Computed values

[rVV10] WMo3S2Te6 (space group Pm), Bi substituting for Mo (site 3 of 3), 1 in 6: density of states N(E) averaged over approximately EF ± 0.4 eV = 0.402 states/eV per atom
[r2SCAN+SOC] IrNb (space group Pmma, No. 51): density of states N(E) averaged over approximately EF ± 0.4 eV = 0.849 states/eV per atom
[MS-PBEl] Ni₃PtGe₂ (space group P4mm, No. 99), germanium-site gallium (GaGe) (next to 5 Ni and 4 Pt), x_Ga = 12.5%: density of states N(E) averaged over approximately EF ± 0.4 eV = 0.279 states/eV per atom
[DFT-PBEsol] LaB2C (space group R-3m): density of states N(E) averaged over approximately EF ± 0.4 eV = 0.305 states/eV per atom
[DFT-PBEsol] Rh₂HfY₂ (space group P4/mbm, No. 127), neutral vacant hafnium site (VHf), 30-atom supercell: density of states N(E) averaged over approximately EF ± 0.4 eV = 0.727 states/eV per atom
[DFT-r2SCAN] BiUTe (space group P4/nmm, No. 129), neutral bismuth-on-uranium antisite (BiU), 24-atom supercell: density of states N(E) averaged over approximately EF ± 0.4 eV = 0.832 states/eV per atom, spin polarisation near the Fermi level = 74.76 %, net spin magnetization integrated over the cell = 19.34 μB, largest on-site spin moment = 2.669 μB
[DFT-HSE06] Cu₅NiPt₂ (space group Pbam, No. 55): density of states N(E) averaged over approximately EF ± 0.4 eV = 0.362 states/eV per atom
[MN15-L] AlIrTcTa (space group F-43m, No. 216), tantalum-site niobium (NbTa), x_Nb = 25%: density of states N(E) averaged over approximately EF ± 0.4 eV = 0.070 states/eV per atom
[DFT-HSE06] Hf2IrNi3Si4 (space group P-4m2), Al substituting for Ni (8-fold site), 1 in 12: density of states N(E) averaged over approximately EF ± 0.4 eV = 0.236 states/eV per atom
[DFT-PBEsol] Au12Ge (space group Im-3), Cu substituting for Au, 1 in 24: density of states N(E) averaged over approximately EF ± 0.4 eV = 0.355 states/eV per atom
[r2SCAN+rVV10] CoFe₇ (space group Pmmm, No. 47), neutral vacant iron site (VFe) (site 1 of 5), 32-atom supercell: density of states N(E) averaged over approximately EF ± 0.4 eV = 0.559 states/eV per atom, spin polarisation near the Fermi level = -52.76 %, largest on-site spin moment = 2.969 μB
[MS-B86bl] AuIr₂Sc₄ (space group R-3m, No. 166): density of states N(E) averaged over approximately EF ± 0.4 eV = 0.532 states/eV per atom
[optPBE-vdW] TaV2Ga (space group P4/mmm): density of states N(E) averaged over approximately EF ± 0.4 eV = 0.874 states/eV per atom
[DFT-r2SCAN] Ir₂TaZrSi₂ (space group P2₁/m, No. 11), silicon-site aluminum (AlSi) (9-fold site), 1 out of 8: density of states N(E) averaged over approximately EF ± 0.4 eV = 0.471 states/eV per atom
[DFT-r2SCAN] In₅AgCa₂ (space group I4/mmm, No. 139): density of states N(E) averaged over approximately EF ± 0.4 eV = 0.440 states/eV per atom
[DFT-HSE06] In₂Y₄O (space group I4/mmm, No. 139), neutral yttrium-on-indium antisite (YIn), 35-atom supercell: density of states N(E) averaged over approximately EF ± 0.4 eV = 0.474 states/eV per atom
[r2SCAN+D3(BJ)] Pt₃Ta₂S₂Se₈ (space group P-1, No. 2): density of states N(E) averaged over approximately EF ± 0.4 eV = 0.285 states/eV per atom
[rev-vdW-DF2] 2H-TaS2 (space group P63/mmc): density of states N(E) averaged over approximately EF ± 0.4 eV = 0.652 states/eV per atom
[DFT (LDA)] Sn₂ReMoS₈ (space group P1, No. 1), tin-site antimony (SbSn) (site 1 of 2), 1 out of 6: density of states N(E) averaged over approximately EF ± 0.4 eV = 0.342 states/eV per atom
[DFT-PBEsol] Y3Rh2AuIn3 (space group P-62m): density of states N(E) averaged over approximately EF ± 0.4 eV = 0.613 states/eV per atom
[DFT-r2SCAN] Ba2MgSbO6 (space group Fm-3m), P substituting for Sb, 1 in 4 (remark: doubtful: the average over energy may be far from the value at the Fermi level itself, and can even change the other way): density of states N(E) averaged over approximately EF ± 0.4 eV = 0.547 states/eV per atom
[LAK] LiBa2PtO6 (space group Fm-3m): density of states N(E) averaged over approximately EF ± 0.4 eV = 0.710 states/eV per atom
[DFT-r2SCAN] PdFe₇B₄ (space group Immm, No. 71), small pair separation: density of states N(E) averaged over approximately EF ± 0.4 eV = 0.460 states/eV per atom, spin polarisation near the Fermi level = -44.49 %, net spin magnetization integrated over the cell = 33.33 μB, largest on-site spin moment = 2.707 μB, E(pair) − E(isolated defects) = 0.106 eV
[DFT-HSE06] Ag₂Ba₃ (space group R-3, No. 148): density of states N(E) averaged over approximately EF ± 0.4 eV = 0.853 states/eV per atom